Compound	Symmetry	Theory	Result	measured
KMnFeF7	C2/c	r2SCAN+U	largest atomic moment 3.99 μB; magnetisation 0.00 T; lead of parallel spins over the best other order -24.4 meV per magnetic atom	-
Al₂GdSi₂	#164	DFT (PBE)	bulk modulus 74 GPa	-
cubic lead titanate	#221	DFT (PBE)	shear modulus 91 GPa; Young's modulus 232 GPa	PbTiO3 (P4mm): Young's modulus = 81 GPa (298 K)
CoFeS2	I-42d	DFT (r2SCAN)	largest atomic moment 3.17 μB; magnetisation 0.00 T; lead of parallel spins over the best other order -209 meV per magnetic atom	-
ReMn₂K₂O₆	#12	DFT (r2SCAN)	density 5.13 g/cm³; energy above competing phases 104 meV/atom; cohesive energy 4.85 eV/atom	-
Ag₃O₄ (silver(II,III) oxide)	#225	DFT (PBE)	net magnetic moment 0.00 μB/atom	-
HfO2	Pnma	DFT (r2SCAN)	formation energy -3.80 eV/atom	HfO2 (monoclinic, P21/c): formation enthalpy = -1144.7 kJ/mol, or -3.9547 eV/atom (298 K)
Al₂CsF₇	#51	r2SCAN+rVV10	volume 14.2 Å³/atom	-
ordered MnGe₀.₅Si₀.₅Te₃	#157	DFT (r2SCAN)	density 5.40 g/cm³; energy above competing phases 3 meV/atom; cohesive energy 3.15 eV/atom; states at Fermi level 0.45 per eV per atom	-
Ba₃Sb₂ (tribarium diantimonide)	#164	DFT (PBE)	density 4.84 g/cm³; cohesive energy 3.25 eV/atom	-
MoH	#216	DFT (r2SCAN)	volume 9.4 Å³/atom	-
YbNa₃F₆	#14	DFT (r2SCAN)	calculated band gap 1.23 eV	-